Simulation summary

Calculations on Ta substituting for Nb in ZrNb2P (space group Cmcm) (1 in 12) with MS0 yield an average DOS within approximately ±0.4 eV of the Fermi level of 0.492 states/eV per atom.
Calculations on Au on the Ni site (site 3 of 4) in Co₃PdNi₄ intermetallic (space group R3m, no. 160) (with 25% gold) with LDA yield an average DOS within approximately ±0.4 eV of the Fermi level of 1.308 states/eV per atom, a degree of spin polarisation around EF of -58.47 %, a total spin magnetic moment of the cell of 7.018 μ_B and a maximum local spin moment of 1.768 μ_B.
Calculations on the calcium rhodium phosphide CaRhP (space group P2₁3, no. 198) with r2SCAN yield an average DOS within approximately ±0.4 eV of the Fermi level of 0.280 states/eV per atom.
Calculations on Ti7VSi8 (space group Pmmm) with PBEsol yield an average DOS within approximately ±0.4 eV of the Fermi level of 0.644 states/eV per atom.
Experimentally, UPS (P4/nmm) has an ordered moment of 1.6 μB (ZrSiS type, for U). Calculations on UPS (space group P4/nmm, no. 129) with r2SCAN yield an average DOS within approximately ±0.4 eV of the Fermi level of 0.850 states/eV per atom, a degree of spin polarisation around EF of 80.02 % and a maximum local spin moment of 2.216 μ_B.
With SCAN+rVV10, we obtain for Zr on the Nb site (site 3 of 5) in Nb₁₄VSn intermetallic (space group P4/mmm, no. 123) (1 of 28 replaced) an average DOS within approximately ±0.4 eV of the Fermi level of 1.121 states/eV per atom.
With BEEF-vdW, we obtain for 4Hb-tantalum disulphide (space group P6₃/mmc, no. 194) an average DOS within approximately ±0.4 eV of the Fermi level of 0.523 states/eV per atom.
Calculations on a neutral Ru-on-Bi antisite (site 1 of 2) in NaRuBi2O6 (space group R3) (30-atom cell) with rev-vdW-DF2 yield an average DOS within approximately ±0.4 eV of the Fermi level of 0.531 states/eV per atom.
With mTASK, we obtain for a neutral Na-on-K antisite in C14 Laves phase KNa₂ (36 atoms per supercell) an average DOS within approximately ±0.4 eV of the Fermi level of 0.477 states/eV per atom.
Calculations on In substituting for Si in β-ZrSi (space group Cmcm) (1 in 12) with r2SCAN+SOC yield an average DOS within approximately ±0.4 eV of the Fermi level of 0.313 states/eV per atom.
Calculations on NbMoAg₂Al₄ intermetallic (space group Pmm2, no. 25) with HSE12 yield an average DOS within approximately ±0.4 eV of the Fermi level of 0.465 states/eV per atom.
Calculations on TaRuCoGa intermetallic (space group F4̄3m, no. 216) with PBEsol yield an average DOS within approximately ±0.4 eV of the Fermi level of 0.608 states/eV per atom, a degree of spin polarisation around EF of 37.12 % and a maximum local spin moment of 0.805 μ_B.
Calculations on the strontium rhodium gold carbide Sr₂RhAuC (space group P4/mmm, no. 123) with LDA yield an average DOS within approximately ±0.4 eV of the Fermi level of 0.381 states/eV per atom.
With HSEsol, we obtain for the zirconium cobalt silicide Zr₂CoSi (space group Pmc2₁, no. 26) an average DOS within approximately ±0.4 eV of the Fermi level of 0.629 states/eV per atom.
With HSE06, we obtain for ordered Sc₅Sb₁.₅As₁.₅ (space group P6̄2m, no. 189) an average DOS within approximately ±0.4 eV of the Fermi level of 0.587 states/eV per atom.
Calculations on a neutral Nb vacancy in NbZn2Ga (space group P4/mmm) (32-atom cell) with BEEF-vdW yield an average DOS within approximately ±0.4 eV of the Fermi level of 0.238 states/eV per atom.
Calculations on Au on the Ti site in Ti₃Pt intermetallic (space group Pm3̄n, no. 223) (1 of 24 replaced) with HSE06 yield an average DOS within approximately ±0.4 eV of the Fermi level of 0.698 states/eV per atom.
Calculations on Gd on the Ti site (12-fold site) in titanium selenide Ti₅Se₄ (space group I4/m, no. 87) (1 of 15 replaced) with HSE06 yield an average DOS within approximately ±0.4 eV of the Fermi level of 0.231 states/eV per atom, a degree of spin polarisation around EF of 48.39 %, a total spin magnetic moment of the cell of 13.9 μ_B and a maximum local spin moment of 7.300 μ_B.
Calculations on Y substituting for Hf in ScHfP2 (space group I41/amd) (1 in 8) with r2SCAN+SOC yield an average DOS within approximately ±0.4 eV of the Fermi level of 0.293 states/eV per atom.
With HSE06, we obtain for Zr on the Al site (site 1 of 2) in D022 titanium trialuminide (1 of 27 replaced) an average DOS within approximately ±0.4 eV of the Fermi level of 0.364 states/eV per atom.
Calculations on Zn on the Nb site (site 1 of 3) in 4H-niobium(IV) selenide (with 25% zinc) with optB88-vdW yield an average DOS within approximately ±0.4 eV of the Fermi level of 0.642 states/eV per atom.
Calculations on RhIn3 (space group Pnma) with PBEsol yield an average DOS within approximately ±0.4 eV of the Fermi level of 0.416 states/eV per atom.
With optPBE-vdW, we obtain for a neutral Co-site vacancy in cobalt silicide CoSi₄ (space group P3₁21, no. 152) (30 atoms per supercell) (remark: doubtful: the average over energy may be far from the value at the Fermi level itself, and can even change the other way) an average DOS within approximately ±0.4 eV of the Fermi level of 0.302 states/eV per atom.
Calculations on a neutral In-on-S antisite in scandium indium sulfide Sc₃InS (space group Pm3̄m, no. 221) (40 atoms per supercell) with PBEsol yield an average DOS within approximately ±0.4 eV of the Fermi level of 0.552 states/eV per atom.
Calculations on a neutral W-on-Ta antisite (site 2 of 2) in tantalum tungsten molybdenum nitride Ta₂W₃MoN₆ (space group Cm, no. 8) (36 atoms per supercell) with r2SCAN yield an average DOS within approximately ±0.4 eV of the Fermi level of 0.464 states/eV per atom.
Calculations on La₃Ru intermetallic (space group Pnma, no. 62) with r2SCAN+rVV10 yield an average DOS within approximately ±0.4 eV of the Fermi level of 1.056 states/eV per atom.
With LDA, we obtain for a neutral Ge-on-Ni antisite (site 2 of 4) in titanium nickel germanide Ti₅Ni₅Ge₆ (space group Pm, no. 6) (32 atoms per supercell) an average DOS within approximately ±0.4 eV of the Fermi level of 0.629 states/eV per atom.
With PBEsol, we obtain for Pb substituting for Sn in PdAgSn4 (space group P4/mmm) (1 in 16) (remark: doubtful) an average DOS within approximately ±0.4 eV of the Fermi level of 0.464 states/eV per atom.
Calculations on a neutral Cu-on-P antisite in silver copper phosphide AgCu₅P (space group P4/mmm, no. 123) (28 atoms per supercell) with r2SCAN yield an average DOS within approximately ±0.4 eV of the Fermi level of 0.316 states/eV per atom.
With HISS, we obtain for a neutral In-site vacancy in scandium indium sulfide Sc₄InS₂ (space group Cmcm, no. 63) (28 atoms per supercell) an average DOS within approximately ±0.4 eV of the Fermi level of 0.479 states/eV per atom.
With r2SCAN, we obtain for Pb on the Mg site in MgPt₂ intermetallic (space group I4₁/amd, no. 141) (1 of 8 replaced) an average DOS within approximately ±0.4 eV of the Fermi level of 0.404 states/eV per atom.
With PBEsol, we obtain for Hf₅ZrRu₆ intermetallic (space group Cmmm, no. 65) an average DOS within approximately ±0.4 eV of the Fermi level of 0.299 states/eV per atom, a Voigt–Reuss–Hill shear modulus of 100.5 GPa, a Hill Young's modulus EH of 260.1 GPa, a ν (Hill average) of 0.294, a polycrystalline longitudinal elastic wave velocity vl of 5.097 km s⁻¹ and a transverse acoustic velocity vT in polycrystalline form of 2.751 km s⁻¹.